SCAN predicts that a free-standing 2D crystal of monoclinic Zr2SnPtS8 [C2/m] (1 layer) has a VBM depth below vacuum of 6.7 eV.
HSE06@PBE gives a free-standing 2D crystal of orthorhombic lead monoselenide [Cmcm] (2 layers) a VBM depth below vacuum of 4.8 eV.
When CdTe (phase not stated) is measured, the ionisation energy is 5.78 eV (photothreshold). DFT (PBE) gives the wurtzite cadmium(II) telluride(10-10) surface [P6_3mc] (4.0 Å film) a VBM depth below vacuum of 5.2 eV.
DFT-LDA gives the orthorhombic Mg3NP(100) surface [Pnma] (11.8 Å film) a VBM depth below vacuum of 3.3 eV.